[HSE] BiSO3F (P21/m), (110) surface, 7.6 Å film: conduction band minimum below the vacuum level = 2.53 eV
[HSE] Pb5STe4 (C2/m), (010) surface, 9.0 Å film: conduction band minimum below the vacuum level = 3.55 eV
[r²SCAN+rVV10] CdI2-type CoBr2, 2D sheet, number of layers: 2: conduction band minimum below the vacuum level = 5.15 eV
[HSE12] HgLi2SiSe4 (I-42m), (1 0 0) surface, 5.7 Å thick layer: conduction band minimum below the vacuum level = 3.67 eV